Simulation summary

| Formula | Symmetry | System | Theory | Result |
|---|---|---|---|---|
| RhIn2 | I4/mcm | (101) surface, 8.6 Å film | r²SCAN | E_vac − EF 4.43 eV |
| (001) GeMnY surface | P4/nmm | thickness t = 14.3 Å | r²SCAN | N(E) within ~0.2 eV of EF 0.289 states/eV per atom; spin polarization near the Fermi level -47.97 %; largest atomic spin magnetic moment 4.016 μ_B |